Within AM05, diamond cubic Si (Fd-3m) (remark: without LO-TO splitting) is found to have a top optical phonon of 505 cm-1. As measured, it has a highest zone-centre phonon of 519.5 cm⁻¹ (diamond, Raman).